At the r2SCAN level, Na₂SnIrO₆ (P2₁/c, No. 14) shows a largest atomic moment of 1.10 μB, a magnetisation of 0.00 T and a lead of parallel spins over the best other order of -50 meV per magnetic atom. At the a learned potential, harmonic, on a structure that the potential relaxed and DFT didn't level, ScAlZrSe₅ (Pm, No. 6) shows a lowest optical phonon at Γ (negative if imaginary) by a learned potential of 16 cm⁻¹, a highest phonon at Γ without the LO shift by a learned potential of 414 cm⁻¹, a lowest phonon among the waves that double the cell (negative if imaginary) by a learned potential of 9 cm⁻¹, a most imaginary phonon (negative, or 0 if there is none) by a learned potential of 0 cm⁻¹, a top of the phonon spectrum by a learned potential of 432 cm⁻¹ and a mean phonon frequency by a learned potential of 176 cm⁻¹. At the r2SCAN+rVV10 level, AlTaWO7 (P21/c) (no spin) shows a calculated least direct gap of 3.40 eV. According to r2SCAN, BaWF₈ (Cmcm, No. 63) has a net moment of 0.0 μB per atom.